DFT results

1. PbCd3S4 (#221): HSE06 hybrid DFT (remark: doubtful: the cell and its end members may not have kept one structure) mixing energy relative to PbS and CdS in the Fm-3m structure 65.59 meV/atom
2. CdPb3S4 (Pm-3m): BLYP (remark: doubtful: the cell and its end members may not have kept one structure) mixing energy relative to PbS and CdS in the Fm-3m structure 39.59 meV/atom